Simulation summary

crystal; symmetry; functional; abs. cross section per particle volume (small sphere in water, 400–700 nm) [μm²/μm³]; abs. cross section per particle volume (small sphere in water, 700–1350 nm) [μm²/μm³]
SrIr2Sn2; P4/nmm; r2SCAN meta-GGA; 24; 5.2
LuNiBC; P4/nmm; r2SCAN meta-GGA; 16; 5.7
ZnPtSc2; Fm-3m, No. 225; r2SCAN meta-GGA; 23; 8.4
In2Fe2O7; Fd-3m, No. 227; r2SCAN+U; 12; 11